compound; symmetry; functional; calculated E_gap [eV]; measured
Cs2PoSe2; Immm; DFT-HSE06; 1.1; -
S3Br2; P2/c; DFT-HSE06; 2.2; -
Sr4H4I3Br; P4mm; DD-r2SCANH with spin-orbit coupling; 5.1; -
BaB2O4; R3c; DFT-HSE06; 6.5; band gap = 6.2 eV (direct)